Simulation summary

SiO<sub>2</sub>(101) (α-cristobalite, single SiOH: 4.9 nm⁻²), O atom (in H5HfO3Si; bonded to Si and Hf) of the adsorbed product of the step Hf-O-H* + SiH3(NiPr2) → Hf-O-SiH3* + HNiPr2 (earlier: HfCl4 binds at O-H and loses Cl as HCl, then H2O replaces the grafted group's Cl with OH, releasing HCl (three times)), coverage 0.61 per nm²
functional: HSE06 ΔSCF on r2SCAN+rVV10 geometries
remark: not checked against measurements; the product may have lower forms
XPS chemical shift of O 1s vs. O bonded to 2 H in H<sub>2</sub>O(g): -2.81 eV

reaction Ru(acac)2(CO)2(g) + SiH4(g) → RuSi(s) + 2 CH3CHO(g) + 2 C2H4(g) + 4 CO(g) + H2(g), acac: acetylacetonate
functional: rev-vdW-DF2
remark: this method missed its lab check, putting depositions too far uphill
electronic reaction energy ΔE<sub>r</sub>: 5.01 eV
free energy of reaction, ΔG<sub>r</sub>, at 200 °C and a partial pressure of 1 bar for each gas: -0.69 eV
free energy of reaction, ΔG<sub>r</sub>, at 300 °C and a partial pressure of 1 bar for each gas: -1.78 eV
free energy of reaction, ΔG<sub>r</sub>, at 400 °C and a partial pressure of 1 bar for each gas: -2.86 eV

clean TiN(100), reaction MoO2Cl2 → MoO2Cl* + Cl* at a full inhibitor layer of hexanethiol (bound by HexSH → C6H13S* + ½ H2; 5.6 per nm²), 1.78 nm² cell, gas at 10 Pa
functional: transition-state theory on rev-vdW-DF2//r2SCAN+rVV10
remark: not checked against measurements; from a constrained structure, not a true saddle; its electronic state is in doubt; the inhibitors move aside, over an unknown barrier; the top may be a constrained point on the way into the layer; with estimated vibrations
base-10 logarithm of the unimolecular rate constant from the adsorbed state in s⁻¹ at 400 °C: -4.7

RuO4 adsorbed on hydroxylated monoclinic HfO2(-111), with 2.3 terminal OH and 2.3 bridging OH per nm², coverage 0.76 per nm², intact
functional: r2SCAN+rVV10
remark: not checked against measurements
E<sub>slab</sub>+ads − E<sub>slab</sub> − E<sub>ads</sub>,free: -1.52 eV

amorphous Si<sub>3</sub>N<sub>4</sub> with F and NH surface densities of 4.3 and 4.3 nm⁻², respectively, reaction Ru(tmm)(CO)3 → RuC7H6O3* (in which the surface's Si-N bond parts; Ru(tmm)(CO)3 = tricarbonyl(trimethylenemethane)ruthenium), 1.16 nm² cell, gas at 10 Pa
functional: transition-state theory on rev-vdW-DF2//r2SCAN+rVV10
remark: this method missed its lab check on sticking probabilities; its edge-sharing tetrahedra may be unusually reactive; one patch of a glass that a learned potential made; the slab has a lower form; with estimated vibrations
base-10 logarithm of the unimolecular rate constant from the adsorbed state in s⁻¹ at 250 °C: -5.5

amorphous InGaZnO<sub>4</sub> generated with a cooling rate of 270 K/ps, O atom (bonded to 1 In, 1 Ga and 1 Zn; 3.89 Å from the defect) at interstitial H (charge -1; as H on metal; nearest metals Zn at 1.7 Å, In at 1.8 Å, Zn at 2.9 Å, Ga at 3.2 Å and In at 3.4 Å)
functional: HSE06 on r2SCAN geometries
remark: such values missed their lab check; a learned potential made the glass; usually not the lowest form at this charge; includes a lasting rearrangement of the glass; the sign means little, as η is near 1
nuclear quadrupole coupling constant C_Q of ¹⁷O: 5.18 MHz

4H-silicon carbide, substitutional Ca on the Si site, 4H polytype, quasi-cubic (k) Si site, charge +1, 3 unpaired electrons
functional: r2SCAN + T-matrix
remark: not checked against measurements; the defect's scattering is probably a little low; a weak resonance can come from the cell's size; leaves out scattering by the defect's spin or reorientation
resonance frequency for phonon scattering: 4.0 THz

polar orthorhombic (Pca21) Hf<sub>0.5</sub>Zr<sub>0.5</sub>O<sub>2</sub> with Gd on 6.25% of the cation sites and F on 3.12% of the anion sites, stress-free, one quasi-random Hf15Zr15Gd2O62F2 cell
functional: HSE
remark: not checked against measurements
mean optical dielectric constant: 4.46

outward diffusion of H at the Rh(111) surface, the most weakly bound atom of an adsorbed layer of 10.6 H atoms/nm² (6 per cell), with the others left on the surface, from its most stable site 2.15 to 4.3 Å deep to that up to 2.15 Å deep
functional: BEEF-vdW on rescaled rev-vdW-DF2 geometries
remark: not checked against measurements
overall classical barrier height (ZPE excluded): 0.39 eV

gas-phase electron-impact dissociative ionization Ru(CO)<sub>4</sub>(NH<sub>3</sub>) + e⁻ → NH<sub>3</sub>⁺ + Ru(CO)<sub>4</sub> + 2e⁻
functional: PBE0-D3(BJ)//ωB97X-D3(BJ)
remark: not checked against measurements
thermodynamic threshold energy at 0 K: 10.93 eV

bare Ru(0001), reaction Ru(EtCp)2 → C14H17Ru* + H* (by C-H scission; Ru(EtCp)2 = bis(ethylcyclopentadienyl)ruthenium) at a full inhibitor layer of ethanethiol (bound by EtSH → C2H5S* + ½ H2; 6.3 per nm²), less one molecule per cell,, 1.57 nm² cell, gas at 10 Pa
functional: transition-state theory on rev-vdW-DF2//r2SCAN+rVV10
remark: not checked against measurements; an unconfirmed saddle; assumes that the H is carried off; with estimated vibrations
log10 of the net turnover frequency in s⁻¹ at 150 °C, neglecting competing reactions: -7.1
log10 of the net turnover frequency in s⁻¹ at 250 °C, neglecting competing reactions: -6.0
log10 of the net turnover frequency in s⁻¹ at 350 °C, neglecting competing reactions: -5.3

BN in F-43m, vacancy of B next to a vacancy of N, charge +1, spin 1/2, about Cs symmetry, nucleus: B with 4 N at 1.47 to 1.60 Å, 3.06 Å from the atom with the most spin, mean of 2 alike
functional: HSE
e²qQ/h for ¹¹B: -1.37 MHz
EFG asymmetry parameter η: 0.56
spin density integrated over the atom's Voronoi cell: -0.003 electrons
s-projected spin magnetization within the atom's PAW sphere: -0.001 electrons
atomic p spin population ρ<sub>p</sub> (PAW sphere): -0.002 electrons

transition state for diffusion of H into the ferromagnetic Ni(111) surface, 2.1 H atoms/nm², between its most stable site up to 2.15 Å deep and that 2.15 to 4.3 Å deep
functional: rev-vdW-DF2
vibrational wavenumber of H in the frozen host (lower of two modes normal to the path): 1674 cm-1
wavenumber ν̃ of the higher of two localised H modes across the path in a static lattice: 1677 cm-1

sodium–nickel neutral-atom pair in isolation, lowest electronic state found, relative to the separate atoms
functional: scalar-relativistic CCSD(T)
remark: not checked against measurements
interaction energy ΔE<sub>int</sub> at 0.45 Å: 822.8 eV
interaction energy ΔE<sub>int</sub> at 0.5 Å: 599.8 eV
interaction energy ΔE<sub>int</sub> at 0.6 Å: 340.8 eV
interaction energy ΔE<sub>int</sub> at 0.7 Å: 206.8 eV
interaction energy ΔE<sub>int</sub> at 0.8 Å: 128.1 eV
interaction energy ΔE<sub>int</sub> at 0.9 Å: 78.40 eV

β-Ga<sub>2</sub>O<sub>3</sub> (C2/m) with 8.33% Ce occupancy of the Ga sublattice (N_Ce = 3.2×10²¹ cm⁻³), periodic array of neutral dopants, site beside 6 O, at the undoped r2SCAN lattice, no spin-orbit coupling
functional: TASK on r2SCAN geometries
remark: the same calculation in HSE06 missed its lab check; dopant states pin the Fermi level, so the carrier count is an estimate
optical effective mass along a of the undoped host in the rigid-band approximation at the same electron concentration: 0.369 m_e
optical effective mass along b of the undoped host in the rigid-band approximation at the same electron concentration: 0.357 m_e
conductivity effective mass normal to a and b for the undoped host with rigid bands filled to the same electron concentration: 0.348 m_e

copper substituted for nickel at the (110) twin boundary in MnP-structured NiSi, substituting on the most open Ni site, one solute atom per 0.68 nm²
functional: r²SCAN
remark: not checked against measurements
E<sub>seg</sub> relative to a substitutional site in bulk NiSi (negative if bound): -0.27 eV